Computed values

Formula, Symmetry, Theory, Result
tetragonal SnZr4Ge, P4/mcc, DFT-r2SCAN, interband ε_2 at 0.5 eV 39; interband ε_2 at 0.75 eV 34; interband ε_2 at 1 eV 33; interband ε_2 at 1.25 eV 26; interband ε_2 at 1.5 eV 20; interband ε_2 at 2 eV 18
orthorhombic TcO2F, Imma, DFT-r2SCAN, interband ε_2 at 0.5 eV 6.1; interband ε_2 at 0.75 eV 2.0; interband ε_2 at 1 eV 5.0; interband ε_2 at 1.25 eV 7.9; interband ε_2 at 1.5 eV 5.2; interband ε_2 at 2 eV 2.8
tetragonal Rh9VTi2, P4/mmm, DFT-r2SCAN, interband ε_2 at 3 eV 26; interband ε_2 at 5 eV 6.2
orthorhombic Th2B2C3, Pnnm, DFT-r2SCAN, interband ε_2 at 3 eV 8.0; interband ε_2 at 5 eV 8.7
BaSrAl4, Imm2, DFT-r2SCAN, interband ε_2 at 0.5 eV 24; interband ε_2 at 0.75 eV 18; interband ε_2 at 1 eV 19; interband ε_2 at 1.25 eV 27; interband ε_2 at 1.5 eV 34; interband ε_2 at 2 eV 30
orthorhombic ZnMo5Nb6, Immm, DFT-r2SCAN, interband ε_2 at 0.5 eV 104; interband ε_2 at 0.75 eV 82; interband ε_2 at 1 eV 61; interband ε_2 at 1.25 eV 49; interband ε_2 at 1.5 eV 40; interband ε_2 at 2 eV 31
monoclinic NbHfSe4, P2/m, r²SCAN+rVV10, interband ε_2 at 3 eV 3.6; interband ε_2 at 5 eV 8.7
La2Pt3AuAs4, P-4m2, DFT-r2SCAN, interband ε_2 at 3 eV 13; interband ε_2 at 5 eV 8.3
gamma-Nb4N3, I4/mmm, DFT-r2SCAN, interband ε_2 at 3 eV 13; interband ε_2 at 5 eV 7.4
tetragonal Ni2ScGe3, I4/mmm, DFT-r2SCAN, interband ε_2 at 0.5 eV 68; interband ε_2 at 0.75 eV 34; interband ε_2 at 1 eV 26; interband ε_2 at 1.25 eV 23; interband ε_2 at 1.5 eV 21; interband ε_2 at 2 eV 20
tetragonal Rh5Sc2SiB2, P4/mbm, DFT-r2SCAN, interband ε_2 at 0.5 eV 47; interband ε_2 at 0.75 eV 35; interband ε_2 at 1 eV 26; interband ε_2 at 1.25 eV 20; interband ε_2 at 1.5 eV 20; interband ε_2 at 2 eV 17
tetragonal GaInCa2, P4/mmm, DFT-r2SCAN, interband ε_2 at 0.5 eV 32; interband ε_2 at 0.75 eV 14; interband ε_2 at 1 eV 12; interband ε_2 at 1.25 eV 18; interband ε_2 at 1.5 eV 19; interband ε_2 at 2 eV 10
orthorhombic AgMg2Ca3, Cmmm, DFT-r2SCAN, interband ε_2 at 0.5 eV 34; interband ε_2 at 0.75 eV 9.7; interband ε_2 at 1 eV 5.1; interband ε_2 at 1.25 eV 6.6; interband ε_2 at 1.5 eV 8.0; interband ε_2 at 2 eV 6.4
tetragonal Co4YCaP4, P4/mmm, DFT-r2SCAN, interband ε_2 at 3 eV 9.7; interband ε_2 at 5 eV 9.0
HfNi2ZnSb2, I-42d, DFT-r2SCAN, interband ε_2 at 3 eV 16; interband ε_2 at 5 eV 11
monoclinic Pd2AgTe6, C2/m, r²SCAN+rVV10, interband ε_2 at 3 eV 7.2; interband ε_2 at 5 eV 5.5
tetragonal GaPtPd6, P4/mmm, DFT-r2SCAN, interband ε_2 at 0.5 eV 106; interband ε_2 at 0.75 eV 67; interband ε_2 at 1 eV 57; interband ε_2 at 1.25 eV 38; interband ε_2 at 1.5 eV 31; interband ε_2 at 2 eV 18
orthorhombic Co3VTi4, Pmmm, DFT-r2SCAN, interband ε_2 at 0.5 eV 58; interband ε_2 at 0.75 eV 33; interband ε_2 at 1 eV 23; interband ε_2 at 1.25 eV 22; interband ε_2 at 1.5 eV 23; interband ε_2 at 2 eV 23
tetragonal Pd9TiMg2, P4/mmm, DFT-r2SCAN, interband ε_2 at 3 eV 16; interband ε_2 at 5 eV 5.0
B2 HfPt, Pm-3m, DFT-r2SCAN, interband ε_2 at 3 eV 2.1; interband ε_2 at 5 eV 19
tetragonal Ti8CN4, P-4m2, DFT-r2SCAN, interband ε_2 at 3 eV 12; interband ε_2 at 5 eV 8.6
tetragonal Ga3Ir4La2Sb, P-4m2, DFT-r2SCAN, interband ε_2 at 0.5 eV 41; interband ε_2 at 0.75 eV 31; interband ε_2 at 1 eV 45; interband ε_2 at 1.25 eV 32; interband ε_2 at 1.5 eV 28; interband ε_2 at 2 eV 17
tetragonal Rh3As2, P-4m2, DFT-r2SCAN, interband ε_2 at 3 eV 16; interband ε_2 at 5 eV 8.2
orthorhombic Ir5Ti2Si, Pbam, DFT-r2SCAN, interband ε_2 at 3 eV 34; interband ε_2 at 5 eV 12
monoclinic Pt4Mg3Sc2, C2/m, DFT-r2SCAN, interband ε_2 at 3 eV 8.6; interband ε_2 at 5 eV 8.2
hexagonal Al2NiY6, P-62m, DFT-r2SCAN, interband ε_2 at 0.5 eV 39; interband ε_2 at 0.75 eV 33; interband ε_2 at 1 eV 28; interband ε_2 at 1.25 eV 26; interband ε_2 at 1.5 eV 17; interband ε_2 at 2 eV 14
tetragonal Al2ZnRh4Fe, P4/mmm, DFT-r2SCAN, interband ε_2 at 0.5 eV 16; interband ε_2 at 0.75 eV 25; interband ε_2 at 1 eV 20; interband ε_2 at 1.25 eV 24; interband ε_2 at 1.5 eV 24; interband ε_2 at 2 eV 24
rhombohedral Zr4Hf3MgN8, R-3m, DFT-r2SCAN, interband ε_2 at 3 eV 1.6; interband ε_2 at 5 eV 3.2
La3Ni3Al, Cmcm, DFT-r2SCAN, interband ε_2 at 0.5 eV 97; interband ε_2 at 0.75 eV 68; interband ε_2 at 1 eV 49; interband ε_2 at 1.25 eV 33; interband ε_2 at 1.5 eV 25; interband ε_2 at 2 eV 21
LaMgPd, P-62m, DFT-r2SCAN, interband ε_2 at 3 eV 8.5; interband ε_2 at 5 eV 5.5
orthorhombic AgPd2Mg5, Pbam, DFT-r2SCAN, interband ε_2 at 3 eV 6.3; interband ε_2 at 5 eV 2.8
tetragonal In2Mg2La, P4/nmm, DFT-r2SCAN, interband ε_2 at 0.5 eV 54; interband ε_2 at 0.75 eV 39; interband ε_2 at 1 eV 30; interband ε_2 at 1.25 eV 27; interband ε_2 at 1.5 eV 26; interband ε_2 at 2 eV 22